Within rev-vdW-DF2//r2SCAN+rVV10, the etch step CCl4(g) → CCl3 (on 1 Sr) + Cl (on 2 Sr), where the CCl3 is held only through its Cl, with no bond from its C to the surface (CCl4 breaking its C-Cl bond) on clean tetragonal SrTiO3(001) with SrO as the outermost layer (lateral cell area of 1.21 nm²) (remark: not checked against measurements) is found to have a pre-reaction adsorption energy, negative for a bound state of -0.65 eV and an overall reaction energy of the same dissociative step from non-interacting reactants to the most stable final state found (which may not be bonded as written) of 0.07 eV. The ligand transfer F* + CH3OH → OCH3* + HF, which hands OCH3 to a top Li atom (originally bonded to 5 F) on LiF (100) surface (lateral cell area of 1.18 nm²) was studied in RPBE//r2SCAN+rVV10 (remark: not checked against measurements), where its pre-reaction adsorption energy, negative for a bound state equals -0.02 eV, its net reaction energy including product desorption, relative to the separated reactants equals 1.27 eV, its energy of the adsorbed product state with respect to the separated reactants equals 1.13 eV and its desorption energy of the volatile product equals 0.14 eV. The reaction SiH4(g) → SiH3* + H* (dissociative adsorption; SiH3 goes to the As atom and H to the Ga atom) at two top atoms that face each other across a trough (bare Ga and bare As) on clean GaAs(110) (1.35 nm² cell) was studied in RPBE//r2SCAN+rVV10 (remark: not checked against measurements), where its adsorption energy prior to reaction, negative for binding equals 0.15 eV and its overall reaction energy, from the separated reactants to the product equals 0.37 eV. Within ωB97M-V//r2SCAN+rVV10, the reaction B(CH3)3(g) → B(CH3)2* + CH3* (dissociative adsorption) at the two atoms of one dimer (bare C and bare C) on diamond(001) (2×1), H-covered apart from the site (1.01 nm² slab cell) (remark: not checked against measurements) is found to have an adsorption energy prior to reaction, negative for binding of -0.47 eV and an overall reaction energy, from the separated reactants to the product of -2.58 eV. The reaction NH3(g) + Cl* → NH2* + HCl(g) (exchange with a surface group; the molecule's H atom bonds to the surface group's Cl atom, and the rest of the molecule stays on the surface) at a surface Ga atom on otherwise clean GaN(10-10) (a neighbouring N bears H, 1.32 nm² cell) was studied in RPBE//r2SCAN+rVV10 (remark: not checked against measurements), where its adsorption energy prior to reaction, negative for binding equals -1.22 eV, its overall reaction energy, from separated reactants to separated products equals 1.42 eV, its pre-desorption reaction energy, from separated reactants to adsorbed products equals 1.27 eV and its desorption energy of the gas-phase product equals 0.16 eV. Within r2SCAN+rVV10, the ligand transfer F* + SiCl(CH3)3 → Cl* + SiF(CH3)3, which hands Cl to a top Hf atom (originally bonded to 5 F and 3 O) on surface-fluorinated monoclinic HfO2(-111) (F coverage: 18.3 atoms/nm²) (lateral cell area of 1.31 nm²) (remark: not checked against measurements; the starting site has a lower form; the surface is metastable, as it has a lower form) is found to have a pre-reaction adsorption energy, negative for a bound state of -0.61 eV and an overall reaction energy for the lowest-energy surface structure found, separated reactants to separated products of 0.03 eV. Within HSE06-D3(BJ)//r2SCAN+rVV10, the etch step (*N)2(*NH)SiCl + H2O(g) → (*N)2SiCl(OH)···*NH2 (H2O adding across the Si-N back bond (to *NH)) on β-Si3N4(0001) with Cl and NH coverages of 6.0 and 6.0 nm⁻² (periodic slab with a lateral area of 1.50 nm²) (remark: not checked against measurements) is found to have a pre-reaction adsorption energy (negative = favorable) of -0.16 eV and a net energy change from non-interacting reactants to product at the preferred site among those tested of 1.53 eV. Within r2SCAN+rVV10, the etch step (*O)2SiF2 + Cl2(g) → (*O)SiClF2 + *OCl (Cl2 breaking the Si-O back bond; once the site has reacted with 1 HF) on α-quartz SiO2(10-10) at 7.6 vicinal silanol groups/nm² (periodic slab with a lateral area of 1.31 nm²) (remark: not checked against measurements) is found to have a pre-reaction adsorption energy (negative = favorable) of -0.38 eV, an energy of the product state with respect to the non-interacting reactants of 1.93 eV and a net energy change from non-interacting reactants to product at the preferred site among those tested of 1.64 eV. Within rev-vdW-DF2//r2SCAN+rVV10, the reaction GeH3SiH3(g) + H* → SiH3* + GeH4(g) (exchange with a surface group; the molecule's Si atom gives one of its own H atoms to the leaving group, and takes the surface's) at a surface Ge atom on H-covered Ge(001)-2×1 (2.56 nm² cell) (remark: not checked against measurements) is found to have an adsorption energy prior to reaction, negative for binding of -0.34 eV, an overall reaction energy, from separated reactants to separated products of -0.30 eV, a pre-desorption reaction energy, from separated reactants to adsorbed products of -0.45 eV and a desorption energy of the gas-phase product of 0.15 eV. The etch step (*Si)2(*SiCl)SiCl + H(g) → (*Si)(*SiCl)SiHCl + *Si• (H• breaking the Si-Si back bond) on (2×1) Si(100) with Cl on every dimer atom, one each (lateral cell area of 1.18 nm²) was studied in r2SCAN+rVV10 (remark: not checked against measurements), where its pre-reaction adsorption energy, negative for a bound state equals -0.07 eV and its reaction energy ΔEr from the isolated reactants to the product equals -0.90 eV. The ligand transfer F* + AlCl(CH3)2 → Cl* + AlF(CH3)2, which hands Cl to a top Mg atom (originally bonded to 5 F) on MgF2 (110) surface (lateral cell area of 1.58 nm²) was studied in RPBE//r2SCAN+rVV10 (remark: not checked against measurements), where its pre-reaction adsorption energy, negative for a bound state equals -0.87 eV. Within r2SCAN+rVV10, the etch step (*Ge)(*Si)(*SiH)Ge(OH) + H2O(g) → (*Si)(*SiH)Ge(OH)2 + *GeH (H2O breaking the Ge-Ge back bond) on Si0.5Ge0.5(100)-(2×1), with one H on each dimer atom (at the Ge that starts bonded to O at 1.81, Si at 2.40, Si at 2.47 and Ge at 2.45 Å, whose 2.45 Å bond breaks, 1.22 nm² cell) (remark: not checked against measurements; one random arrangement of the alloy) is found to have a pre-reaction adsorption energy (negative = favorable) of -0.50 eV and an energy of the product state with respect to the non-interacting reactants of 0.51 eV. The reaction AlMe3 → AlMe2* + Me* (dissociative adsorption) on bare wurtzite ZnO(10-10) (1.34 nm² cell) was studied in ωB97M-V//r2SCAN+rVV10 (remark: not checked against measurements), where its adsorption energy prior to reaction, negative for binding equals -2.49 eV, its overall reaction energy, from the separated reactants to the product equals -1.18 eV and its product energy referenced to the separated reactants, at the energetically preferred site found equals -2.87 eV. Within RPBE//r2SCAN+rVV10, the etch step SF6(g) → 3 F (each on 1 Al) + SF3 (near the surface, with no covalent bond to it), where the SF3 is held as a cation (SF6 breaking its S-F bond) on bare (0001) surface of α-Al2O3 (lateral cell area of 1.37 nm²) (remark: not checked against measurements) is found to have a pre-reaction adsorption energy, negative for a bound state of 0.17 eV and a reaction energy ΔEr from the isolated reactants to the product of -2.79 eV. The reaction AlCl3 → AlCl2* + Cl* (dissociative adsorption) on uncovered Pt(111) surface (1.07 nm² slab cell) was studied in r2SCAN+rVV10 (remark: not checked against measurements; its electronic state is in doubt), where its adsorption energy prior to reaction, negative for binding equals -2.12 eV, its overall reaction energy, from the separated reactants to the product equals -1.93 eV and its product energy referenced to the separated reactants, at the energetically preferred site found equals -2.14 eV. Within r2SCAN+rVV10, the reaction O-Sn(tBu)(NMe2)2* + H2O → O-Sn(tBu)(NMe2)(OH)* + HNMe2 (co-reactant's ligand exchange; following O-H* + Sn(tBu)(NMe2)3 → O-Sn(tBu)(NMe2)2* + HNMe2; the grafted Sn is bonded to one O and one OH of the surface) on β-Ga2O3(010), hydroxylated, terminal OH 5.8 nm⁻², bridging OH 5.8 nm⁻² (1.37 nm² slab cell) (remark: not checked against measurements) is found to have an adsorption energy prior to reaction, negative for binding of -0.88 eV, an overall reaction energy, from separated reactants to separated products of 0.21 eV, a reaction energy ΔE, separated reactants → separated products, at the most favorable site found of -0.52 eV, a pre-desorption reaction energy, from separated reactants to adsorbed products of -0.16 eV and a desorption energy of the gas-phase product of 0.37 eV. The ligand transfer F* + AlCl(CH3)2 → CH3* + AlFCl(CH3), which hands CH3 to the added Zr atom (originally bonded to 6 F) on β-ZrF4(100) with one added ZrF4 unit (1.54 nm² cell) was studied in rev-vdW-DF2//r2SCAN+rVV10 (remark: not checked against measurements), where its pre-reaction adsorption energy, negative for a bound state equals -1.34 eV and its overall reaction energy for the lowest-energy surface structure found, separated reactants to separated products equals 0.43 eV. Within rev-vdW-DF2//r2SCAN+rVV10, the ligand transfer F* + AlCl2(CH3) → Cl* + AlFCl(CH3), which hands Cl to a top Sc atom (originally bonded to 5 F) on five-coordinate site of ScF3(100) (lateral cell area of 1.62 nm²) (remark: not checked against measurements) is found to have a pre-reaction adsorption energy, negative for a bound state of -2.47 eV and a net reaction energy including product desorption, relative to the separated reactants of -0.13 eV. Within rev-vdW-DF2//r2SCAN+rVV10, the reaction SiH4(g) + H* → SiH3* + H2(g) (exchange with a surface group; the molecule's H atom bonds to the surface group's H atom, and the rest of the molecule stays on the surface) at a surface N atom on H-covered InN(000-1) (H on three top atoms in four, 1.30 nm² cell) (remark: not checked against measurements) is found to have an adsorption energy prior to reaction, negative for binding of -0.41 eV, an overall reaction energy, from separated reactants to separated products of -0.35 eV, a pre-desorption reaction energy, from separated reactants to adsorbed products of -0.44 eV and a desorption energy of the gas-phase product of 0.09 eV. The reaction NH3(g) + Cl* → NH2* + HCl(g) (exchange with a surface group; the molecule's H atom bonds to the surface group's Cl atom, and the rest of the molecule stays on the surface) at a surface Al atom on otherwise clean AlN(11-20) surface (with H bound to one N next to the site, in a cell of 1.07 nm²) was studied in r2SCAN+rVV10 (remark: not checked against measurements), where its adsorption energy prior to reaction (negative values indicate binding) equals -1.86 eV and its energy of the separated products relative to the separated reactants equals 0.95 eV. The reaction WCl5 → WCl4* + Cl* (dissociative adsorption) on uncovered Au(111) surface (1.16 nm² slab cell) was studied in r2SCAN+rVV10 (remark: not checked against measurements), where its adsorption energy prior to reaction, negative for binding equals -1.23 eV, its overall reaction energy, from the separated reactants to the product equals -0.99 eV and its product energy referenced to the separated reactants, at the energetically preferred site found equals -1.04 eV. Within r2SCAN+rVV10, the reaction SiH4(g) → SiH3* + H* (dissociative adsorption) at the two atoms of one dimer (bare As and bare As) on β phase of the c(4×4) reconstruction of clean AlAs(001) (centrally placed dimer of its block, 1.28 nm² slab cell) (remark: not checked against measurements) is found to have an adsorption energy prior to reaction (negative values indicate binding) of -0.22 eV. Within HSE06-D3(BJ)//r2SCAN+rVV10, the reaction PH3(g) + CH3* → PH2* + CH4(g) (exchange with a surface group; the molecule's H atom bonds to the surface group's C atom, and the rest of the molecule stays on the surface) at a surface Ga atom on otherwise clean GaSb(110) surface (H* on an Sb next to the site, 1.58 nm² cell) (remark: not checked against measurements) is found to have an adsorption energy prior to reaction, negative for binding of -1.03 eV, an overall reaction energy, from separated reactants to separated products of -0.84 eV, a pre-desorption reaction energy, from separated reactants to adsorbed products of -1.10 eV and a desorption energy of the gas-phase product of 0.26 eV. The reaction WF6 → WF5* + F* (dissociative adsorption) on uncovered Pd(111) surface (1.05 nm² slab cell) was studied in r2SCAN+rVV10 (remark: not checked against measurements; r2SCAN+rVV10's magnetism here may be an artefact), where its adsorption energy prior to reaction, negative for binding equals -0.57 eV, its overall reaction energy, from the separated reactants to the product equals 0.14 eV and its product energy referenced to the separated reactants, at the energetically preferred site found equals 0.05 eV.